{"formula": "CsBeF3", "sg": "#62", "xc": "HSE06+D3", "total magnetic moment per atom [μB/atom]": 0.00}
{"formula": "ZnV3O7", "sg": "Pnma", "xc": "harmonic phonons in HSE06 (with PBEsol+U's Born charges)", "⟨ωph⟩ (HSE06) [cm⁻¹]": 408, "HSE06 zero-point energy [meV/atom]": 75.9, "lowest phonon frequency at cell-doubling wavevectors (HSE06, negative if imaginary) [cm⁻¹]": 30, "HSE06 maximum phonon frequency ω_max [cm⁻¹]": 1094, "per-axis RMS thermal displacement of O atoms at 0 K from HSE06 [Å]": 0.0585, "HSE06 mean force constant of O [N/m]": 260}